Task: estimate the TASK result for C replacing one Si atom near the interface of the Si₄O₅N₂/Si(001) stack after H addition (3.5 angstroms inside the silicon from interface 1) (remark: one site in one model; the same calculation in HSE06 missed its lab check).
Answer: trap energy ET − EV for the 0/-1 transition, referenced to the Si valence band 0.92 eV